Calculated properties

## hexagonal close-packed lutetium, uniaxial [0001] strain of -2.25%
GGA-PBE results
remark: without LO-TO splitting
highest optical phonon frequency at Γ: 132 1/cm

## In2BiSe4 [P4/nnc]
SevenNet-l3i5 (machine-learned potential) results
remark: without LO-TO splitting
highest optical phonon frequency at Γ: 223 1/cm